Calculated properties

Task: estimate the PBEsol (partly with r2SCAN force constants) + T-matrix and Boltzmann transport result for Ge substituting for Si (Ge_Si) in beta-silicon nitride (neutral, defect concentration 1 × 10²⁰ cm⁻³) (remark: the same calculation in r2SCAN missed its lab check; this method makes the pure crystal's conductivity far too high).
Answer: mode-averaged phonon-defect scattering rate at 2 THz with only the interatomic force constants (IFCs) perturbed 0.078 ns⁻¹, mode-averaged phonon-defect scattering rate at 3 THz with only the interatomic force constants (IFCs) perturbed 0.88 ns⁻¹, mode-averaged phonon-defect scattering rate at 4 THz with only the interatomic force constants (IFCs) perturbed 1.3 ns⁻¹, mode-averaged phonon-defect scattering rate at 6 THz with only the interatomic force constants (IFCs) perturbed 8.6 ns⁻¹, mode-averaged phonon-defect scattering rate at 8 THz with only the interatomic force constants (IFCs) perturbed 32 ns⁻¹ and mode-averaged phonon-defect scattering rate at 12 THz with only the interatomic force constants (IFCs) perturbed 41 ns⁻¹

Q: What does PBEsol (partly with r2SCAN force constants) + T-matrix and Boltzmann transport give for Sn on Zr's site in monoclinic ZrO2 (space group P21/c) (neutral, 1e20 defects/cm³) (remark: the same calculation in r2SCAN missed its lab check; the host's anharmonic force constants fit less well than usual)?
A: The mode-averaged phonon-defect scattering rate at 1.5 THz with only the interatomic force constants (IFCs) perturbed is 0.88 ns⁻¹, the mode-averaged phonon-defect scattering rate at 2 THz with only the interatomic force constants (IFCs) perturbed is 3.0 ns⁻¹, the mode-averaged phonon-defect scattering rate at 3 THz with only the interatomic force constants (IFCs) perturbed is 23 ns⁻¹, the mode-averaged phonon-defect scattering rate at 4 THz with only the interatomic force constants (IFCs) perturbed is 22 ns⁻¹, the mode-averaged phonon-defect scattering rate at 6 THz with only the interatomic force constants (IFCs) perturbed is 15 ns⁻¹ and the mode-averaged phonon-defect scattering rate at 8 THz with only the interatomic force constants (IFCs) perturbed is 30 ns⁻¹.

Task: estimate the PBEsol (partly with r2SCAN force constants) + T-matrix and Boltzmann transport result for Na substituting for Sn (Na_Sn) in cassiterite (tin dioxide) (defect charge -3, concentration 1e20 cm⁻³, carrier-phonon scattering not included) (remark: the same calculation in r2SCAN missed its lab check on dopants that give free carriers; the defect's scattering is probably a little low; the change in the bonds probably reaches beyond the atoms calculated).
Answer: mode-averaged phonon-defect scattering rate at 1.5 THz with only the interatomic force constants (IFCs) perturbed 1.9 ns⁻¹, mode-averaged phonon-defect scattering rate at 2 THz with only the interatomic force constants (IFCs) perturbed 14 ns⁻¹, mode-averaged phonon-defect scattering rate at 3 THz with only the interatomic force constants (IFCs) perturbed 98 ns⁻¹, mode-averaged phonon-defect scattering rate at 4 THz with only the interatomic force constants (IFCs) perturbed 140 ns⁻¹, mode-averaged phonon-defect scattering rate at 6 THz with only the interatomic force constants (IFCs) perturbed 150 ns⁻¹ and mode-averaged phonon-defect scattering rate at 8 THz with only the interatomic force constants (IFCs) perturbed 110 ns⁻¹

Task: estimate the PBEsol (partly with r2SCAN force constants) + T-matrix and Boltzmann transport result for Si on As's site in cubic BAs (space group F-43m) (charge -1, no free-carrier scattering, 1e20 defects/cm³) (remark: the same calculation in r2SCAN missed its lab check on dopants that give free carriers).
Answer: mode-averaged phonon-defect scattering rate at 1.5 THz with only the interatomic force constants (IFCs) perturbed 0.0029 ns⁻¹, mode-averaged phonon-defect scattering rate at 2 THz with only the interatomic force constants (IFCs) perturbed 0.011 ns⁻¹, mode-averaged phonon-defect scattering rate at 3 THz with only the interatomic force constants (IFCs) perturbed 0.096 ns⁻¹, mode-averaged phonon-defect scattering rate at 4 THz with only the interatomic force constants (IFCs) perturbed 1.3 ns⁻¹, mode-averaged phonon-defect scattering rate at 6 THz with only the interatomic force constants (IFCs) perturbed 2.8 ns⁻¹ and mode-averaged phonon-defect scattering rate at 8 THz with only the interatomic force constants (IFCs) perturbed 4.2 ns⁻¹

Task: estimate the PBEsol (partly with r2SCAN force constants) + T-matrix and Boltzmann transport result for V on C's site in 4H-SiC (space group P63mc) (4H polytype, quasi-cubic (k) C site, charge +3, V relaxed off the site, like an interstitial beside a vacancy, no free-carrier scattering, 1e20 defects/cm³) (remark: the same calculation in r2SCAN missed its lab check on dopants that give free carriers; the defect's scattering is probably a little low; from a small supercell, whose images affect the defect strongly).
Answer: mode-averaged phonon-defect scattering rate at 2 THz with only the interatomic force constants (IFCs) perturbed 0.87 ns⁻¹, mode-averaged phonon-defect scattering rate at 3 THz with only the interatomic force constants (IFCs) perturbed 7.8 ns⁻¹, mode-averaged phonon-defect scattering rate at 4 THz with only the interatomic force constants (IFCs) perturbed 95 ns⁻¹, mode-averaged phonon-defect scattering rate at 6 THz with only the interatomic force constants (IFCs) perturbed 150 ns⁻¹, mode-averaged phonon-defect scattering rate at 8 THz with only the interatomic force constants (IFCs) perturbed 190 ns⁻¹ and mode-averaged phonon-defect scattering rate at 12 THz with only the interatomic force constants (IFCs) perturbed 230 ns⁻¹

Q: What does HSE06 (partly with r2SCAN force constants) + T-matrix and Boltzmann transport give for P substituting for Be (P_Be) in wurtzite beryllium oxide (space group #186) (defect charge +3, concentration 1e20 cm⁻³, carrier-phonon scattering not included) (remark: the same calculation in r2SCAN missed its lab check on dopants that give free carriers; the defect's scattering is probably a little low; from a small supercell, whose images affect the defect strongly; the force constants are rough)?
A: The mode-averaged phonon-defect scattering rate at 3 THz with only the interatomic force constants (IFCs) perturbed is 0.63 ns⁻¹, the mode-averaged phonon-defect scattering rate at 4 THz with only the interatomic force constants (IFCs) perturbed is 2.2 ns⁻¹, the mode-averaged phonon-defect scattering rate at 6 THz with only the interatomic force constants (IFCs) perturbed is 16 ns⁻¹, the mode-averaged phonon-defect scattering rate at 8 THz with only the interatomic force constants (IFCs) perturbed is 130 ns⁻¹, the mode-averaged phonon-defect scattering rate at 12 THz with only the interatomic force constants (IFCs) perturbed is 190 ns⁻¹ and the mode-averaged phonon-defect scattering rate at 16 THz with only the interatomic force constants (IFCs) perturbed is 210 ns⁻¹.

Task: estimate the r2SCAN + T-matrix and Boltzmann transport result for Gd substituting for Ga (Gd_Ga) in gallium arsenide (neutral, defect concentration 1 × 10²⁰ cm⁻³) (remark: this method missed its lab check).
Answer: mode-averaged phonon-defect scattering rate at 0.5 THz with only the interatomic force constants (IFCs) perturbed 0.19 ns⁻¹, mode-averaged phonon-defect scattering rate at 1 THz with only the interatomic force constants (IFCs) perturbed 5.4 ns⁻¹, mode-averaged phonon-defect scattering rate at 1.5 THz with only the interatomic force constants (IFCs) perturbed 200 ns⁻¹, mode-averaged phonon-defect scattering rate at 2 THz with only the interatomic force constants (IFCs) perturbed 110 ns⁻¹, mode-averaged phonon-defect scattering rate at 3 THz with only the interatomic force constants (IFCs) perturbed 48 ns⁻¹ and mode-averaged phonon-defect scattering rate at 4 THz with only the interatomic force constants (IFCs) perturbed 4.3 ns⁻¹

Q: What does r2SCAN + T-matrix and Boltzmann transport give for C on Al's site in wurtzite AlN (space group P63mc) (neutral, 1 unpaired electron, C relaxed off the site, 1e20 defects/cm³) (remark: this method missed its lab check; leaves out scattering by the defect's spin or reorientation)?
A: The mode-averaged phonon-defect scattering rate at 2 THz with only the interatomic force constants (IFCs) perturbed is 0.28 ns⁻¹, the mode-averaged phonon-defect scattering rate at 3 THz with only the interatomic force constants (IFCs) perturbed is 1.8 ns⁻¹, the mode-averaged phonon-defect scattering rate at 4 THz with only the interatomic force constants (IFCs) perturbed is 74 ns⁻¹, the mode-averaged phonon-defect scattering rate at 6 THz with only the interatomic force constants (IFCs) perturbed is 49 ns⁻¹, the mode-averaged phonon-defect scattering rate at 8 THz with only the interatomic force constants (IFCs) perturbed is 94 ns⁻¹ and the mode-averaged phonon-defect scattering rate at 12 THz with only the interatomic force constants (IFCs) perturbed is 93 ns⁻¹.

Q: What does PBEsol (partly with r2SCAN force constants) + T-matrix and Boltzmann transport give for Sb substituting for Ga (Sb_Ga) in alpha-gallium(III) oxide (defect charge +2, concentration 1e20 cm⁻³, carrier-phonon scattering not included) (remark: the same calculation in r2SCAN missed its lab check on dopants that give free carriers; the defect's scattering is probably a little low)?
A: The mode-averaged phonon-defect scattering rate at 1.5 THz with only the interatomic force constants (IFCs) perturbed is 0.50 ns⁻¹, the mode-averaged phonon-defect scattering rate at 2 THz with only the interatomic force constants (IFCs) perturbed is 1.9 ns⁻¹, the mode-averaged phonon-defect scattering rate at 3 THz with only the interatomic force constants (IFCs) perturbed is 15 ns⁻¹, the mode-averaged phonon-defect scattering rate at 4 THz with only the interatomic force constants (IFCs) perturbed is 46 ns⁻¹, the mode-averaged phonon-defect scattering rate at 6 THz with only the interatomic force constants (IFCs) perturbed is 42 ns⁻¹ and the mode-averaged phonon-defect scattering rate at 8 THz with only the interatomic force constants (IFCs) perturbed is 100 ns⁻¹.

Task: estimate the PBEsol (partly with r2SCAN force constants) + T-matrix and Boltzmann transport result for Li at an interstitial site (Li_i) in zinc-blende boron nitride (defect charge +1, concentration 1e20 cm⁻³, carrier-phonon scattering not included) (remark: the same calculation in r2SCAN missed its lab check on dopants that give free carriers; the defect's scattering is probably a little low).
Answer: mode-averaged phonon-defect scattering rate at 3 THz with only the interatomic force constants (IFCs) perturbed 0.028 ns⁻¹, mode-averaged phonon-defect scattering rate at 4 THz with only the interatomic force constants (IFCs) perturbed 0.090 ns⁻¹, mode-averaged phonon-defect scattering rate at 6 THz with only the interatomic force constants (IFCs) perturbed 0.49 ns⁻¹, mode-averaged phonon-defect scattering rate at 8 THz with only the interatomic force constants (IFCs) perturbed 1.6 ns⁻¹, mode-averaged phonon-defect scattering rate at 12 THz with only the interatomic force constants (IFCs) perturbed 8.2 ns⁻¹ and mode-averaged phonon-defect scattering rate at 16 THz with only the interatomic force constants (IFCs) perturbed 32 ns⁻¹

Q: What does HSE06 (partly with r2SCAN force constants) + T-matrix and Boltzmann transport give for interstitial C in MgO (space group Fm-3m) (neutral, 2 unpaired electrons, 1e20 defects/cm³) (remark: the same calculation in r2SCAN missed its lab check; leaves out scattering by the defect's spin or reorientation)?
A: The mode-averaged phonon-defect scattering rate at 2 THz with only the interatomic force constants (IFCs) perturbed is 6.3 ns⁻¹, the mode-averaged phonon-defect scattering rate at 3 THz with only the interatomic force constants (IFCs) perturbed is 41 ns⁻¹, the mode-averaged phonon-defect scattering rate at 4 THz with only the interatomic force constants (IFCs) perturbed is 140 ns⁻¹, the mode-averaged phonon-defect scattering rate at 6 THz with only the interatomic force constants (IFCs) perturbed is 190 ns⁻¹, the mode-averaged phonon-defect scattering rate at 8 THz with only the interatomic force constants (IFCs) perturbed is 220 ns⁻¹ and the mode-averaged phonon-defect scattering rate at 12 THz with only the interatomic force constants (IFCs) perturbed is 220 ns⁻¹.

Task: estimate the r2SCAN + T-matrix and Boltzmann transport result for Cu at an interstitial site (Cu_i) in gallium phosphide (defect charge +1, concentration 1e20 cm⁻³, carrier-phonon scattering not included) (remark: this method missed its lab check on dopants that give free carriers; the defect's scattering is probably a little low).
Answer: mode-averaged phonon-defect scattering rate at 0.5 THz with only the interatomic force constants (IFCs) perturbed 0.0050 ns⁻¹, mode-averaged phonon-defect scattering rate at 1 THz with only the interatomic force constants (IFCs) perturbed 0.10 ns⁻¹, mode-averaged phonon-defect scattering rate at 1.5 THz with only the interatomic force constants (IFCs) perturbed 0.83 ns⁻¹, mode-averaged phonon-defect scattering rate at 2 THz with only the interatomic force constants (IFCs) perturbed 6.8 ns⁻¹ and mode-averaged phonon-defect scattering rate at 3 THz with only the interatomic force constants (IFCs) perturbed 35 ns⁻¹

Q: What does HSE06 (partly with r2SCAN force constants) + T-matrix and Boltzmann transport give for Sc substituting for In (Sc_In) in bixbyite indium(III) oxide (space group #206) (In site with C2 symmetry, neutral charge state, defect concentration 1 × 10²⁰ cm⁻³) (remark: the same calculation in r2SCAN missed its lab check)?
A: The mode-averaged phonon-defect scattering rate at 0.5 THz with only the interatomic force constants (IFCs) perturbed is 0.00030 ns⁻¹, the mode-averaged phonon-defect scattering rate at 1 THz with only the interatomic force constants (IFCs) perturbed is 0.0072 ns⁻¹, the mode-averaged phonon-defect scattering rate at 1.5 THz with only the interatomic force constants (IFCs) perturbed is 0.050 ns⁻¹, the mode-averaged phonon-defect scattering rate at 2 THz with only the interatomic force constants (IFCs) perturbed is 0.21 ns⁻¹, the mode-averaged phonon-defect scattering rate at 3 THz with only the interatomic force constants (IFCs) perturbed is 1.5 ns⁻¹ and the mode-averaged phonon-defect scattering rate at 4 THz with only the interatomic force constants (IFCs) perturbed is 2.9 ns⁻¹.

Q: What does r2SCAN + T-matrix and Boltzmann transport give for H on O's site in monoclinic HfO2 (space group P21/c) (threefold O site, charge -1, H relaxed off the site, no free-carrier scattering, 1e20 defects/cm³) (remark: this method missed its lab check on dopants that give free carriers; the defect's scattering is probably a little low; the change in the bonds probably reaches beyond the atoms calculated; the host's anharmonic force constants fit less well than usual)?
A: The mode-averaged phonon-defect scattering rate at 1.5 THz with only the interatomic force constants (IFCs) perturbed is 13 ns⁻¹, the mode-averaged phonon-defect scattering rate at 2 THz with only the interatomic force constants (IFCs) perturbed is 88 ns⁻¹, the mode-averaged phonon-defect scattering rate at 3 THz with only the interatomic force constants (IFCs) perturbed is 76 ns⁻¹, the mode-averaged phonon-defect scattering rate at 4 THz with only the interatomic force constants (IFCs) perturbed is 68 ns⁻¹, the mode-averaged phonon-defect scattering rate at 6 THz with only the interatomic force constants (IFCs) perturbed is 83 ns⁻¹ and the mode-averaged phonon-defect scattering rate at 8 THz with only the interatomic force constants (IFCs) perturbed is 100 ns⁻¹.

Q: What does PBEsol (partly with r2SCAN force constants) + T-matrix and Boltzmann transport give for Cu at an interstitial site (Cu_i) in alpha-aluminum oxide (space group #167) (defect charge +1, concentration 1e20 cm⁻³, carrier-phonon scattering not included) (remark: the same calculation in r2SCAN missed its lab check on dopants that give free carriers; the defect's scattering is probably a little low; rough, as an atom is too loosely held to be harmonic)?
A: The mode-averaged phonon-defect scattering rate at 2 THz with only the interatomic force constants (IFCs) perturbed is 15 ns⁻¹, the mode-averaged phonon-defect scattering rate at 3 THz with only the interatomic force constants (IFCs) perturbed is 10 ns⁻¹, the mode-averaged phonon-defect scattering rate at 4 THz with only the interatomic force constants (IFCs) perturbed is 24 ns⁻¹, the mode-averaged phonon-defect scattering rate at 6 THz with only the interatomic force constants (IFCs) perturbed is 81 ns⁻¹, the mode-averaged phonon-defect scattering rate at 8 THz with only the interatomic force constants (IFCs) perturbed is 130 ns⁻¹ and the mode-averaged phonon-defect scattering rate at 12 THz with only the interatomic force constants (IFCs) perturbed is 160 ns⁻¹.

Task: estimate the r2SCAN + T-matrix and Boltzmann transport result for Mo substituting for B (Mo_B) in zinc-blende boron phosphide (space group #216) (charge state +1, 2 unpaired electrons, free-carrier scattering neglected, defect concentration 1 × 10²⁰ cm⁻³) (remark: this method missed its lab check on dopants that give free carriers; leaves out scattering by the defect's spin or reorientation).
Answer: mode-averaged phonon-defect scattering rate at 1.5 THz with only the interatomic force constants (IFCs) perturbed 0.16 ns⁻¹, mode-averaged phonon-defect scattering rate at 2 THz with only the interatomic force constants (IFCs) perturbed 0.53 ns⁻¹, mode-averaged phonon-defect scattering rate at 3 THz with only the interatomic force constants (IFCs) perturbed 3.2 ns⁻¹, mode-averaged phonon-defect scattering rate at 4 THz with only the interatomic force constants (IFCs) perturbed 14 ns⁻¹, mode-averaged phonon-defect scattering rate at 6 THz with only the interatomic force constants (IFCs) perturbed 230 ns⁻¹ and mode-averaged phonon-defect scattering rate at 8 THz with only the interatomic force constants (IFCs) perturbed 170 ns⁻¹

Q: What does r2SCAN + T-matrix and Boltzmann transport give for Cu on a lattice site (Cu_C) in diamond (carbon) (charge state 0, 3 unpaired spins, defect concentration 1e20 cm⁻³) (remark: this method missed its lab check; leaves out scattering by the defect's spin or reorientation)?
A: The mode-averaged phonon-defect scattering rate at 4 THz with only the interatomic force constants (IFCs) perturbed is 0.21 ns⁻¹, the mode-averaged phonon-defect scattering rate at 6 THz with only the interatomic force constants (IFCs) perturbed is 1.2 ns⁻¹, the mode-averaged phonon-defect scattering rate at 8 THz with only the interatomic force constants (IFCs) perturbed is 4.5 ns⁻¹, the mode-averaged phonon-defect scattering rate at 12 THz with only the interatomic force constants (IFCs) perturbed is 100 ns⁻¹, the mode-averaged phonon-defect scattering rate at 16 THz with only the interatomic force constants (IFCs) perturbed is 140 ns⁻¹ and the mode-averaged phonon-defect scattering rate at 24 THz with only the interatomic force constants (IFCs) perturbed is 93 ns⁻¹.

Q: What does r2SCAN + T-matrix and Boltzmann transport give for In on Si's site in diamond cubic Si (space group Fd-3m) (charge -1, no free-carrier scattering, 1e20 defects/cm³) (remark: this method missed its lab check on dopants that give free carriers)?
A: The mode-averaged phonon-defect scattering rate at 1 THz with only the interatomic force constants (IFCs) perturbed is 0.025 ns⁻¹, the mode-averaged phonon-defect scattering rate at 1.5 THz with only the interatomic force constants (IFCs) perturbed is 0.13 ns⁻¹, the mode-averaged phonon-defect scattering rate at 2 THz with only the interatomic force constants (IFCs) perturbed is 0.47 ns⁻¹, the mode-averaged phonon-defect scattering rate at 3 THz with only the interatomic force constants (IFCs) perturbed is 6.9 ns⁻¹, the mode-averaged phonon-defect scattering rate at 4 THz with only the interatomic force constants (IFCs) perturbed is 90 ns⁻¹ and the mode-averaged phonon-defect scattering rate at 6 THz with only the interatomic force constants (IFCs) perturbed is 52 ns⁻¹.

Q: What does HSE06 (partly with r2SCAN force constants) + T-matrix and Boltzmann transport give for Sb substituting for Ga (Sb_Ga) in rhombohedral indium gallium zinc oxide (space group #160) (ordered approximant, net defect charge +2 e, 1×10²⁶ defects/m³, e-ph scattering omitted) (remark: the same calculation in r2SCAN missed its lab check on dopants that give free carriers; the defect's scattering is probably a little low; the real, disordered material conducts heat much less well)?
A: The mode-averaged phonon-defect scattering rate at 0.5 THz with only the interatomic force constants (IFCs) perturbed is 0.0084 ns⁻¹, the mode-averaged phonon-defect scattering rate at 1 THz with only the interatomic force constants (IFCs) perturbed is 0.12 ns⁻¹, the mode-averaged phonon-defect scattering rate at 1.5 THz with only the interatomic force constants (IFCs) perturbed is 0.56 ns⁻¹, the mode-averaged phonon-defect scattering rate at 2 THz with only the interatomic force constants (IFCs) perturbed is 1.7 ns⁻¹, the mode-averaged phonon-defect scattering rate at 3 THz with only the interatomic force constants (IFCs) perturbed is 27 ns⁻¹ and the mode-averaged phonon-defect scattering rate at 4 THz with only the interatomic force constants (IFCs) perturbed is 34 ns⁻¹.

Task: estimate the HSE06 (partly with r2SCAN force constants) + T-matrix and Boltzmann transport result for H substituting for As (H_As) in aluminum arsenide (q = +2, H relaxed off-site, no electron–phonon scattering, defect density 1e20 cm⁻³) (remark: the same calculation in r2SCAN missed its lab check on dopants that give free carriers; the defect's scattering is probably a little low).
Answer: mode-averaged phonon-defect scattering rate at 0.5 THz with only the interatomic force constants (IFCs) perturbed 0.095 ns⁻¹, mode-averaged phonon-defect scattering rate at 1 THz with only the interatomic force constants (IFCs) perturbed 2.0 ns⁻¹, mode-averaged phonon-defect scattering rate at 1.5 THz with only the interatomic force constants (IFCs) perturbed 24 ns⁻¹, mode-averaged phonon-defect scattering rate at 2 THz with only the interatomic force constants (IFCs) perturbed 170 ns⁻¹, mode-averaged phonon-defect scattering rate at 3 THz with only the interatomic force constants (IFCs) perturbed 96 ns⁻¹ and mode-averaged phonon-defect scattering rate at 4 THz with only the interatomic force constants (IFCs) perturbed 97 ns⁻¹

Q: What does HSE06 (partly with r2SCAN force constants) + T-matrix and Boltzmann transport give for B substituting for Ge (B_Ge) in zinc-blende Ge0.5Si0.5 (ordered approximant, net defect charge -1 e, 1×10²⁶ defects/m³, e-ph scattering omitted) (remark: the same calculation in r2SCAN missed its lab check on dopants that give free carriers; the real, disordered material conducts heat much less well)?
A: The mode-averaged phonon-defect scattering rate at 0.5 THz with only the interatomic force constants (IFCs) perturbed is 0.0011 ns⁻¹, the mode-averaged phonon-defect scattering rate at 1 THz with only the interatomic force constants (IFCs) perturbed is 0.020 ns⁻¹, the mode-averaged phonon-defect scattering rate at 1.5 THz with only the interatomic force constants (IFCs) perturbed is 0.14 ns⁻¹, the mode-averaged phonon-defect scattering rate at 2 THz with only the interatomic force constants (IFCs) perturbed is 0.71 ns⁻¹, the mode-averaged phonon-defect scattering rate at 3 THz with only the interatomic force constants (IFCs) perturbed is 15 ns⁻¹ and the mode-averaged phonon-defect scattering rate at 4 THz with only the interatomic force constants (IFCs) perturbed is 42 ns⁻¹.

Task: estimate the r2SCAN + T-matrix and Boltzmann transport result for Ni at an interstitial site (Ni_i) in germanium (neutral, defect concentration 1 × 10²⁰ cm⁻³) (remark: this method missed its lab check; rough, as an atom is too loosely held to be harmonic).
Answer: mode-averaged phonon-defect scattering rate at 0.5 THz with only the interatomic force constants (IFCs) perturbed 0.0069 ns⁻¹, mode-averaged phonon-defect scattering rate at 1 THz with only the interatomic force constants (IFCs) perturbed 0.13 ns⁻¹, mode-averaged phonon-defect scattering rate at 1.5 THz with only the interatomic force constants (IFCs) perturbed 1.5 ns⁻¹, mode-averaged phonon-defect scattering rate at 2 THz with only the interatomic force constants (IFCs) perturbed 31 ns⁻¹, mode-averaged phonon-defect scattering rate at 3 THz with only the interatomic force constants (IFCs) perturbed 49 ns⁻¹ and mode-averaged phonon-defect scattering rate at 4 THz with only the interatomic force constants (IFCs) perturbed 12 ns⁻¹

Q: What does r2SCAN + T-matrix and Boltzmann transport give for Co on In's site in zinc-blende InP (space group F-43m) (charge -1, 3 unpaired electrons, no free-carrier scattering, 1e20 defects/cm³) (remark: this method missed its lab check on dopants that give free carriers; the defect's scattering is probably a little low; leaves out scattering by the defect's spin or reorientation)?
A: The mode-averaged phonon-defect scattering rate at 0.5 THz with only the interatomic force constants (IFCs) perturbed is 0.0093 ns⁻¹, the mode-averaged phonon-defect scattering rate at 1 THz with only the interatomic force constants (IFCs) perturbed is 0.25 ns⁻¹, the mode-averaged phonon-defect scattering rate at 1.5 THz with only the interatomic force constants (IFCs) perturbed is 2.9 ns⁻¹, the mode-averaged phonon-defect scattering rate at 2 THz with only the interatomic force constants (IFCs) perturbed is 25 ns⁻¹ and the mode-averaged phonon-defect scattering rate at 3 THz with only the interatomic force constants (IFCs) perturbed is 32 ns⁻¹.

Task: estimate the HSE06 (partly with r2SCAN force constants) + T-matrix and Boltzmann transport result for As substituting for O (As_O) in zinc oxide (1 × 10²⁰ cm⁻³ neutral defects, each with 1 unpaired spin) (remark: the same calculation in r2SCAN missed its lab check; leaves out scattering by the defect's spin or reorientation; the longest shear waves are probably too slow).
Answer: mode-averaged phonon-defect scattering rate at 0.5 THz with only the interatomic force constants (IFCs) perturbed 0.32 ns⁻¹ and mode-averaged phonon-defect scattering rate at 1 THz with only the interatomic force constants (IFCs) perturbed 5.9 ns⁻¹

Q: What does r2SCAN + T-matrix and Boltzmann transport give for Hg substituting for Ga (Hg_Ga) in gallium nitride (defect charge -1, concentration 1e20 cm⁻³, carrier-phonon scattering not included) (remark: this method missed its lab check on dopants that give free carriers; the defect's scattering is probably a little low)?
A: The mode-averaged phonon-defect scattering rate at 1 THz with only the interatomic force constants (IFCs) perturbed is 0.059 ns⁻¹, the mode-averaged phonon-defect scattering rate at 1.5 THz with only the interatomic force constants (IFCs) perturbed is 0.34 ns⁻¹, the mode-averaged phonon-defect scattering rate at 2 THz with only the interatomic force constants (IFCs) perturbed is 1.5 ns⁻¹, the mode-averaged phonon-defect scattering rate at 3 THz with only the interatomic force constants (IFCs) perturbed is 71 ns⁻¹, the mode-averaged phonon-defect scattering rate at 4 THz with only the interatomic force constants (IFCs) perturbed is 66 ns⁻¹ and the mode-averaged phonon-defect scattering rate at 6 THz with only the interatomic force constants (IFCs) perturbed is 47 ns⁻¹.

Task: estimate the HSE06 (partly with r2SCAN force constants) + T-matrix and Boltzmann transport result for P substituting for Ga (P_Ga) in gallium antimonide (neutral, defect concentration 1 × 10²⁰ cm⁻³) (remark: the same calculation in r2SCAN missed its lab check; rough, as its electronic state depends on the k-points; the force constants are rough).
Answer: mode-averaged phonon-defect scattering rate at 0.5 THz with only the interatomic force constants (IFCs) perturbed 1.3 ns⁻¹, mode-averaged phonon-defect scattering rate at 1 THz with only the interatomic force constants (IFCs) perturbed 74 ns⁻¹, mode-averaged phonon-defect scattering rate at 1.5 THz with only the interatomic force constants (IFCs) perturbed 120 ns⁻¹, mode-averaged phonon-defect scattering rate at 2 THz with only the interatomic force constants (IFCs) perturbed 50 ns⁻¹ and mode-averaged phonon-defect scattering rate at 3 THz with only the interatomic force constants (IFCs) perturbed 12 ns⁻¹